Calculated properties

formula; system; method; remark; result
a-InGaZnO (In:Ga:Zn = 3:1:1); "In atom (bonded to 4 O; to 5 O without the defect; 2.25 Å from the defect) at an O vacancy with one H 2.7 Å away (charge -1; as H on metal; the missing O was bonded to 4 In; the metals nearest to the vacant site are In at 1.9 Å, In at 2.3 Å, In at 2.6 Å, In at 2.7 Å and In at 2.8 Å)"; LAK on r2SCAN geometries; "such values missed their lab check, which had only other elements; a learned potential made the glass; it may ionize in a larger cell; metals trap two of the electrons, and in HSE06 such forms are almost never as stable as charge +1"; ¹¹⁵In C_Q -351 MHz
a-In-Ga-O (cation ratio In:Ga = 2:1); "In atom (bonded to 7 O; 3.79 Å from the defect) at an O vacancy holding two H (charge 0; as two H on metals; the missing O was bonded to 2 In and 2 Ga; nearest metals In at 1.9 Å, Ga at 2.1 Å, In at 2.1 Å, Ga at 2.9 Å and Ga at 3.4 Å)"; DFT (r2SCAN); "such values missed their lab check, which had only other elements; a learned potential made the glass; includes a lasting rearrangement of the glass"; "¹¹⁵In C_Q -204 MHz; EFG tensor asymmetry 0.28"
amorphous In-Zn oxide (In:Zn = 5:1); In atom (bonded to 5 O at 2.04 to 2.29 Å), defect-free, quenched sample 7; LAK on r2SCAN geometries; "such values missed their lab check, which had only other elements; a learned potential made the glass"; ¹¹⁵In C_Q 215 MHz
amorphous In2O3 (a-In2O3); In atom (bonded to 6 O at 2.13 to 2.25 Å), defect-free, melt-quenched sample 6; r2SCAN with semicore states; "such values missed their lab check, which had only other elements; a learned potential made the glass"; ¹¹⁵In C_Q -172 MHz